Calculated properties

## La4RuSe2S (P2/m)
r2SCAN+rVV10 results
C11: 124 GPa
C12: 42.4 GPa
C13: 53.1 GPa
C22: 104 GPa
C23: 47.6 GPa
C33: 111 GPa

## Cu2AgZn2 (P4/mbm)
r²SCAN results
unscreened free-carrier plasma energy ħω_p: 7.13 eV
minimum unscreened plasma energy over polarizations: 6.72 eV
energy of the lowest plasmon mode: 11.05 eV
localised surface plasmon Q factor (−ε_1/ε_2) for 633 nm light: 0.68
opaque-surface solar absorptance α_sol: 27 %
fraction of daylight transmitted by a 10-nm-thick film: 25 %

## TaWTe4 (Pmn21)
r2SCAN+rVV10 results
reflectance at 450 nm: 37 %
reflectance at 550 nm: 34 %
reflectance at 633 nm: 37 %
reflectance at 650 nm: 37 %

## Ta4Nb3Mn (P4/mmm)
r²SCAN results
G: 57.7 GPa
elastic modulus (E): 158 GPa
Poisson coefficient: 0.37
density: 12.9 g cm⁻³
bulk modulus under hydrostatic loading: 199 GPa
universal anisotropy index A^U: 0.07

## Sr4AgAuN (Cmcm)
r²SCAN results
interband ε_2 at 3 eV: 5.6
interband ε_2 at 5 eV: 4.0

## Ra2Cu(OH)6 (P21/c)
r²SCAN results
hole eff. mass (b direction): 5.1 m_e
hole effective mass m_h* at 4° from [001]: 10 m_e
m_h at 4° to the (100) plane normal: 26 m_e

## LaMg2Rh2 (P4/mbm)
r²SCAN results
first-neighbor distance r(Mg–Rh): 2.74 Å
first-neighbor distance r(La–Rh): 2.87 Å

## MgZn2Ga5 (Immm)
r²SCAN results
number of electrons in occupied 3d states per Zn atom: 9.9
band center ε_3d − E_F of occupied Zn states: -8.09 eV
number of electrons in occupied 4s states per Ga atom: 1.3
band center ε_4s − E_F of occupied Ga states: -6.15 eV
number of electrons in occupied 4p states per Ga atom: 2.4
band center ε_4p − E_F of occupied Ga states: -4.20 eV